With r2SCAN, of the electrons alone, at long wavelengths, we obtain for rhombohedral O3SbSc (space group R-3) a birefringence of 0.162 and a refractive index of 1.994.
With DFT-HSE06, we obtain for trigonal GeInO6Sb (space group P312) a computed least direct gap of 3.74 eV, a density of 6.62 g/cm³ and an energy above competing phases of 10 meV/atom.